Computed values

With DD-PBE0 on HSE06 geometries, we obtain for a copper dopant on a zirconium site in monoclinic zirconium dioxide (P2₁/c) (charge +2, spin 3/2, about C1 symmetry, nucleus: Zr with 7 O at 2.04 to 2.36 Å, 2.36 Å from the atom with the most spin) (remark: not checked against measurements; a lower, rearranged state exists; the ground state is unsure) a quadrupole coupling eQVzz/h of ⁹¹Zr of -35.9 MHz.